Calculated properties

Calculations on LiRh3 (Imm2, orthorhombic) with r2SCAN + spin-orbit coupling (remark: not checked against measurements) yield an areal ballistic conductance for transport normal to the (111) plane of 1.29 ×10¹⁵ S/m² and a direction-averaged specific Sharvin conductance of 1.13 ×10¹⁵ S/m².
Calculations on YCoSi2 (Cmcm, orthorhombic) with r²SCAN (remark: not checked against measurements) yield an areal ballistic conductance for transport normal to the (111) plane of 0.688 ×10¹⁵ S/m² and a direction-averaged specific Sharvin conductance of 0.589 ×10¹⁵ S/m².